| Formula | System | Functional | Remark | ¹¹⁵In isotropic hyperfine coupling constant [MHz] | A_min(¹¹⁵In) (hyperfine principal value of smallest magnitude) [MHz] | Intermediate-magnitude principal value of the ¹¹⁵In hyperfine tensor [MHz] | ¹¹⁵In hyperfine interaction along the principal axis of strongest coupling [MHz] |
|---|---|---|---|---|---|---|---|
| low-density a-InGaZnO₄ (ρ = 4.75 g/cm³) | In atom (neighbours O at 2.09, 2.13, 2.20 and 2.36 Å; H at 2.02 Å; nearest metal Ga at 3.01 Å; 1.76 Å from the defect) with the most spin in its sphere at an O vacancy holding one H (charge 0; as H on metal; the missing O was bonded to 3 In; nearest metals In at 1.8 Å, In at 2.0 Å, In at 2.2 Å, Zn at 3.1 Å and Zn at 3.3 Å) | HSE06 on r2SCAN geometries | not checked against measurements; a learned potential made the glass; it may ionize in a larger cell; this method's Ga and In couplings were 30 to 70% too small in two measured radicals; the isotropic part lacks core polarization; this form is never the stable one in HSE06 | 2758 | 2692 | 2694 | 2887 |